According to MACE-MPA-0+D3(BJ) (machine-learned potential), a freestanding sheet of monoclinic GeP in C2/m (2-layer-thick film) has a cleavage energy of 0.6 J/m2.
According to PET-OMat-S+D3(BJ) (machine-learned potential), orthorhombic TaIrS4 in Pmn21 has a shear modulus (Hill average) of 29.79 GPa and a Young's modulus (Hill average) of 75.22 GPa.
According to PBE, the (11-20) surface of SiTiN2 in R-3m (6.9 Å film) has a density of states within about 0.2 eV of the Fermi level of 0.388 states/eV per atom.
According to LAK, a neutral N interstitial in NbWMoSi6 in Imm2 (27-atom cell) has a density of states within about 0.4 eV of the Fermi level of 0.193 states/eV per atom.
According to PET-MAD-S 1.6 (machine-learned potential), trigonal Ta6CN2 in P312 has a volume of 13 Å³/atom.
According to PBE, the orthorhombic RuNi3 (100) surface in Pmmn (d_slab = 8.2 Å) (remark: doubtful: it includes the strain energy of another functional's geometry) has a surface energy of 2.0 J/m2.
At the PBE level, a neutral missing Sn atom in trigonal ordered Ge0.875Sn0.125 in P3m1 (32-atom supercell at +3% (0001) epitaxial strain) shows a mean outward shift of the defect site's first shell of neighbours of -0.190 Å and a largest shift of a host atom of 0.293 Å.
At the revPBE level, tetragonal V2Al5 in P4/mbm (remark: doubtful: it includes the strain energy of another functional's geometry) shows a formation energy of -0.2 eV/atom.
According to PBE0, tetragonal Na2MgS2 in P-4m2 has a calculated band gap of 4.6 eV.
At the PBE+D3(BJ) level, monoclinic AlNbN2Br2 in Pm shows a static dielectric constant of 17.
According to PBEsol, a Cl-for-O substitution (next to 1 Sc and 2 Ta) in tetragonal ScTaO4 in I-4m2 (substitution level 1/20) has a substitution energy of 3.7 eV.
At the PBE+D3(BJ) level, trigonal ordered Zr0.5Ti0.5SSe in P-3m1 shows a lattice constant a of 3.562 Å and a lattice constant c of 11.61 Å.
At the PET-OMat-S (machine-learned potential) level, cubic CsRbAgInCl6 in F-43m shows a shear modulus (Hill average) of 8.88 GPa, a Young's modulus (Hill average) of 23.81 GPa, a highest zone-centre vibration of the computed cell of 259.5 cm⁻¹, a Poisson's ratio (Hill average) of 0.340, a longitudinal speed of sound in a polycrystal of 3.175 km/s and a transverse speed of sound in a polycrystal of 1.563 km/s.
According to PBEsol, the rhombohedral ZnGeN2 (11-20) surface in R3m (d_slab = 4.8 Å) has an ionization energy of 5.7 eV.
At the PBE level, neutral P on the Ni site (11-fold site) in trigonal Ni2P in P31m (P-rich case, periodic cell with 27 atoms) shows a formation energy of 1.7 eV.
At the MACE-MPA-0 (machine-learned potential) level, monoclinic BiGaTe3 in C2/m shows a shear modulus (Hill average) of 9.80 GPa, a Young's modulus (Hill average) of 26.71 GPa, a highest zone-centre vibration of the computed cell of 135.4 cm⁻¹, a Poisson's ratio (Hill average) of 0.363, a longitudinal speed of sound in a polycrystal of 2.571 km/s and a transverse speed of sound in a polycrystal of 1.193 km/s.